First-principles data

Crystal	Symmetry	Case	Functional	Remark	avg. Fermi velocity vF [10⁵ m/s]
PdCd intermetallic	Pm-3m, #221	same cell size and shape as PdIn	LAK	doubtful	7.973
MgTiPdIn	P4mm	-	HSE	doubtful	5.190
L12 Pd3Pt	-	(001)-plane biaxial strain: -2%	HSE	doubtful	3.246
rock-salt TeZn	Fm-3m, #225	-	r²SCAN	doubtful	6.190
IrCu3	Pmm2	-	HSE	doubtful	4.544
CrB-type SrSi	Cmcm	-	optB88-vdW	doubtful	3.918
Ir3Rh intermetallic	Pm-3m, #221	-	HSE	doubtful	6.311
InSb (indium antimonide)	P4/nmm, #129	-	HISS	doubtful	6.027